{"compound": "amorphous oxide of In and Ga in the atomic ratio 3:1", "system": "Ga atom (bonded to 5 O; 3.88 Å from the defect) at an O vacancy holding one H (charge +1; as H on metal; the missing O was bonded to 1 In and 2 Ga; nearest metals Ga at 1.8 Å, Ga at 2.2 Å, In at 2.3 Å, In at 3.2 Å and Ga at 3.2 Å)", "method": "HSE06 on r²SCAN geometries", "remark": "such values missed their lab check; a learned potential made the glass", "⁷¹Ga NMR quadrupolar coupling parameter C_Q [MHz]": 6.0}
{"compound": "amorphous InGaZnO4 (a-InGaZnO4)", "system": "Ga atom (bonded to 5 O; to 4 O without the defect; 2.53 Å from the defect) at interstitial H (charge +1; as a hydroxyl; nearest metals Ga at 2.5 Å, Zn at 2.5 Å, Zn at 2.7 Å, Ga at 2.7 Å and Ga at 2.8 Å)", "method": "r²SCAN", "remark": "such values missed their lab check; a learned potential made the glass; includes a lasting rearrangement of the glass", "⁷¹Ga NMR quadrupolar coupling parameter C_Q [MHz]": -19.6, "quadrupole asymmetry parameter η": 0.70}
{"compound": "amorphous oxide with a metal composition of In:Ga:Zn = 1:3:6", "system": "Ga atom (bonded to 4 O; 3.63 Å from the defect) at an O vacancy holding two H (charge +2; as one H on metal and a hydroxyl; the missing O was bonded to 1 Ga and 3 Zn; nearest metals Ga at 1.8 Å, Zn at 2.1 Å, Zn at 2.3 Å, Zn at 2.8 Å and Zn at 3.3 Å)", "method": "r²SCAN", "remark": "such values missed their lab check; a learned potential made the glass; the structure isn't a minimum in HSE06", "⁷¹Ga NMR quadrupolar coupling parameter C_Q [MHz]": 16.9, "quadrupole asymmetry parameter η": 0.20}
{"compound": "amorphous oxide with a metal composition of In:Ga:Zn = 1:2:1", "system": "Ga atom (bonded to 4 O; 3.48 Å from the defect) at an O vacancy holding two H (charge 0; as two H on metals; the missing O was bonded to 1 In, 2 Ga and 1 Zn; nearest metals Zn at 1.9 Å, Ga at 2.0 Å, In at 2.2 Å, Ga at 3.0 Å and Ga at 3.2 Å)", "method": "r²SCAN", "remark": "such values missed their lab check; a learned potential made the glass; includes a lasting rearrangement of the glass", "⁷¹Ga NMR quadrupolar coupling parameter C_Q [MHz]": 22.3, "quadrupole asymmetry parameter η": 0.82}
{"compound": "amorphous In-Ga oxide (In:Ga = 1:1)", "system": "Ga atom (bonded to 4 O; 3.70 Å from the defect) at an O vacancy (charge 0; the missing O was bonded to 3 In and 1 Ga; nearest metals Ga at 1.8 Å, In at 1.8 Å, In at 2.2 Å, In at 2.5 Å and Ga at 3.3 Å)", "method": "r²SCAN", "remark": "such values missed their lab check; a learned potential made the glass", "⁷¹Ga NMR quadrupolar coupling parameter C_Q [MHz]": 19.1, "quadrupole asymmetry parameter η": 0.25}
{"compound": "amorphous oxide with a metal composition of In:Ga:Zn = 1:4:1", "system": "Ga atom (bonded to 5 O; 3.74 Å from the defect) at an O vacancy (charge 0; the missing O was bonded to 1 In and 2 Ga; nearest metals Ga at 1.3 Å, Ga at 1.6 Å, In at 2.2 Å, In at 3.4 Å and Ga at 3.4 Å)", "method": "HSE06 on r²SCAN geometries", "remark": "such values missed their lab check; a learned potential made the glass", "⁷¹Ga NMR quadrupolar coupling parameter C_Q [MHz]": -10.2}
{"compound": "amorphous oxide of Ga and Zn in the atomic ratio 2:1", "system": "Ga atom (bonded to 4 O at 1.80 to 1.88 Å), defect-free, quenched sample 1", "method": "LAK on r²SCAN geometries", "remark": "such values missed their lab check; a learned potential made the glass", "⁷¹Ga NMR quadrupolar coupling parameter C_Q [MHz]": 15.0}
{"compound": "amorphous In-Ga-Zn oxide (In:Ga:Zn = 3:1:2)", "system": "Ga atom (bonded to 4 O; 2.62 Å from the defect) at an O vacancy (charge +2; the missing O was bonded to 1 In, 1 Ga and 2 Zn; nearest metals Zn at 2.0 Å, Zn at 2.3 Å, In at 2.6 Å, Ga at 2.6 Å and In at 3.3 Å)", "method": "r²SCAN", "remark": "such values missed their lab check; a learned potential made the glass", "⁷¹Ga NMR quadrupolar coupling parameter C_Q [MHz]": 12.3, "quadrupole asymmetry parameter η": 0.41}
{"compound": "amorphous oxide with a metal composition of In:Ga:Zn = 2:2:1", "system": "Ga atom (bonded to 6 O at 1.90 to 2.13 Å), defect-free, quenched sample 8", "method": "r²SCAN", "remark": "such values missed their lab check; a learned potential made the glass", "⁷¹Ga NMR quadrupolar coupling parameter C_Q [MHz]": -15.4, "quadrupole asymmetry parameter η": 0.42}
{"compound": "amorphous Ga2O3 (a-Ga2O3)", "system": "Ga atom (bonded to 5 O; 2.77 Å from the defect) at interstitial H (charge -1; as a hydroxyl; nearest metals Ga at 2.4 Å, Ga at 2.6 Å, Ga at 2.7 Å, Ga at 2.8 Å and Ga at 2.9 Å)", "method": "r²SCAN", "remark": "such values missed their lab check; a learned potential made the glass; metals trap two of the electrons, and in HSE06 such forms are almost never as stable as charge +1; includes a lasting rearrangement of the glass", "⁷¹Ga NMR quadrupolar coupling parameter C_Q [MHz]": 13.0, "quadrupole asymmetry parameter η": 0.52}
{"compound": "amorphous oxide with a metal composition of In:Ga:Zn = 4:2:3", "system": "Ga atom (bonded to 4 O; 2.46 Å from the defect) at an O vacancy (charge +2; the missing O was bonded to 1 In, 1 Ga and 1 Zn; nearest metals Zn at 2.0 Å, Ga at 2.5 Å, In at 2.5 Å, Zn at 3.2 Å and Ga at 3.6 Å)", "method": "LAK on r²SCAN geometries", "remark": "such values missed their lab check; a learned potential made the glass", "⁷¹Ga NMR quadrupolar coupling parameter C_Q [MHz]": 19.1}
{"compound": "amorphous In-Ga-Zn oxide (In:Ga:Zn = 1:3:2)", "system": "Ga atom (bonded to 5 O; 2.86 Å from the defect) at interstitial H (charge -1; as H on metal; nearest metals Zn at 1.6 Å, Ga at 2.2 Å, Zn at 2.7 Å, Ga at 2.9 Å and In at 3.0 Å)", "method": "r²SCAN", "remark": "such values missed their lab check; a learned potential made the glass; usually not the lowest form at this charge", "⁷¹Ga NMR quadrupolar coupling parameter C_Q [MHz]": -11.9, "quadrupole asymmetry parameter η": 0.66}